Simulation summary

amorphous HfO2 with a surface OH density of 6.7 nm⁻², C atom (bonded to O and 2 C, and to O of the surface) of intact adsorbed hexafluoroacetylacetone (enol), coverage 0.84 × 10¹⁴ cm⁻²
functional: HSE06 ΔSCF on r²SCAN+rVV10 geometries
remark: its lab check passed, but had no case like this; one small patch, and a learned potential made the glass; at best metastable, as a reacted form is lower; a bond of the surface opens
EB(C 1s) (adsorbate-free surface E_vac = 0, calibrated to one experimental line): 293.73 eV

bare Mo(110) slab, C atom (bonded to O and 2 C, and to Mo of the surface; C-O 1.46 Å, C-C 1.47 to 1.50 Å, C-surface Mo 2.16 Å) of intact adsorbed hexafluoroacetylacetone (enol), coverage 0.89 × 10¹⁴ cm⁻²
functional: PBEsol ΔSCF on r²SCAN+rVV10 geometries
remark: its lab check passed, but had no case like this
C 1s binding energy (referenced to the Fermi level, calibrated to one measured line): 286.12 eV

α-cristobalite SiO2(101) with 4.9 single silanols per nm², C atom (in C6H17HfN2; bonded to 2 H, N and C; one of 2 alike) of the adsorbed product of the step O-Hf(NEtMe)3* + H2 → O-HfH(NEtMe)2* + HNEtMe (earlier: Hf(NEtMe)4 binds at O-H and loses NEtMe as HNEtMe), coverage 0.61 per nm²
functional: r²SCAN ΔSCF on r²SCAN+rVV10 geometries
remark: its lab check passed, but had no case like this; the product may have lower forms
EB(C 1s) (adsorbate-free surface E_vac = 0, calibrated to one experimental line): 290.60 eV

Ru(0001) surface with a 1/4 ML p(2×2) oxygen adlayer in hcp hollow sites, C atom (bonded to 2 H, C and Ru; one of 2 alike) of intact adsorbed tricarbonyl(2,3-dimethylbutadiene)ruthenium, coverage 0.99 × 10¹⁴ cm⁻²
functional: RPBE ΔSCF on r²SCAN+rVV10 geometries
remark: its lab check passed, but had no case like this; at best metastable, as a reacted form is lower
C 1s binding energy (referenced to the Fermi level, calibrated to one measured line): 283.75 eV